* O interstitial in amorphous In-Ga-Zn-O (In:Ga:Zn = 1:1:4), averaged across sites: HISS (remark: a learned potential made the glass; not checked against measurements; it may sooner change its charge at most sites; a lower hop is often missed) lowest single-hop barrier (charge 0, the O-O bond passes to another pair of O) 1.71 eV
* a-InGaZnO4 (cooled at 3 K/ps) with interstitial O, averaged across sites: HSE06 (relaxed in HSE06) (remark: a learned potential made the glass; not checked against measurements; it may sooner change its charge at some sites; a lower hop is often missed) lowest single-hop barrier (charge -2, the spare oxide ion moves on) 0.76 eV